Computed values

formula & space group & functional & result \\
\hline
NiMn2V3(PO4)6 & R3 & r²SCAN+U & shear modulus μ 56.7 GPa; Young modulus 149 GPa; Poisson coefficient 0.32; density 3.41 g/cm^3; bulk modulus 136 GPa; universal anisotropy factor A$_U$ 0.19 \\
Zr$_3$S & I$\bar{4}$ & r²SCAN & optical absorption per unit volume of a small spherical particle in water between 400 and 700 nm 13 μm²/μm³; optical absorption per unit volume of a small spherical particle in water between 700 and 1350 nm 4.2 μm²/μm³ \\
BiRhO3 & C2/m & r²SCAN shifted to the HSE06 gap & refractive index n for 589 nm light polarised at 45° to the c axis 2.64; refractive index at 589 nm in a direction 33° from the a axis 2.99; refractive index at 589 nm for light polarized along b 3.91 \\
MnCo$_4$Al$_5$ & P4/mmm & r²SCAN & ρ × λ (worst axis) 86.1 ×10⁻¹⁶ Ω m² \\